Calculated properties

The reaction B-N + NH3 → B-NH2 + H-N of one molecule with one B-N bond in amorphous SiBCN with 8% H (modelled as Si28B24N54C8H10) (at one 1.46 Å bond picked for a low transition state, with the attacked B bonded to 1 N and 2 C, and the leaving N to 1 B and 2 Si at angles of 98° and 130° to the bond, before the molecule comes) was studied in r²SCAN+rVV10 (remark: the glass is a bond-switching model), where its net atomic charge on the attacked B (Bader) equals 1.93 e and its Bader charge on the leaving N atom equals -2.31 e.

Within r²SCAN+rVV10, the reaction B-O + HF → B-F + H-O of one molecule with one B-O bond in BPSG oxide with atomic ratios B/Si = 3/14 and P/Si = 2/14 (simulation cell Si28B6P4O75) (at one 1.36 Å bond picked for a low transition state, with the attacked B bonded to 3 O, and the leaving O to 1 B and 1 Si at an angle of 139° to the bond, at the transition state) (remark: the glass is a bond-switching model; the attacked bond doesn't fully break) is found to have a net atomic charge on the attacked B (Bader) of 2.44 e, a Bader charge on the leaving O atom of -1.57 e, an AIM charge on the fluorine atom from the reactant molecule of -0.78 e and a net Bader charge on the transferring H of 0.69 e.